Simulation summary

## Pd15Cu4Cd [#123]
DFT (r2SCAN) results
E_f: -0.10 eV/atom

## Ti2NbTl [P4/mmm]
DFT (r2SCAN) results
E_f: -0.06 eV/atom

## zircon-type NbBO4
DFT (r2SCAN) results
E_f: -2.80 eV/atom

## CuAlSeS [#25]
r2SCAN+rVV10 results
E_f: -0.83 eV/atom

## GaCrTeO6 [P42nm]
r2SCAN+U results
E_f: -1.84 eV/atom

## Bi3VO7 [#2]
DFT (r2SCAN) results
E_f: -1.77 eV/atom

## Ba2Zr7O16 [#148]
DFT (r2SCAN) results
E_f: -3.65 eV/atom

## MgGeTeO6 [#163]
DFT (r2SCAN) results
E_f: -1.79 eV/atom